Computed values

Task: estimate the PBEsol on HSE06 geometries result for a defect pair of a substitutional tantalum impurity at the hafnium site and a substitutional zirconium impurity at the hafnium site in monoclinic HfO₂ (charge 0, spin 1/2, about C1 symmetry, nucleus: Ta with 7 O at 2.01 to 2.23 Å, part of the defect and with the most spin) (remark: transition-metal guests' couplings missed their lab check; much of the isotropic part may be the PAW potential's error; the PAW potential made test molecules' isotropic parts too large; the orbital term is left out, and may be large; the isotropic part lacks core polarization).
Answer: ¹⁸¹Ta isotropic hyperfine constant a -253 MHz